DFT results

tetragonal Th$_2$Tl (#140), (312) face | GGA-PBEsol | surface energy 1.18 J/m2
Hf3N2 (Immm), (130) surface | r²SCAN | surface energy 1.71 J/m2
orthorhombic manganese(II) selenite (MnSeO$_3$) (#62), (001) face | r2SCAN+rVV10 | surface energy 0.48 J/m2
rhombohedral AISe (AgInSe$_2$) (#166), (10$\bar{1}$1) face | r²SCAN | surface energy 0.25 J/m2
monoclinic Hg$_8$Cd$_7$PdO$_{16}$ (#12), (20$\bar{1}$) face | GGA-PBEsol | surface energy 0.33 J/m2
monoclinic Bi$_4$Sb$_2$S$_9$ (#15), (11$\bar{2}$) face | r2SCAN+rVV10 | surface energy 0.23 J/m2
Sm2Fe15Co2 (Cm), (22-1) surface | r²SCAN | surface energy 1.99 J/m2
trigonal TiV$_8$W$_3$ (#156), (01$\bar{1}$1) face | r²SCAN | surface energy 3.09 J/m2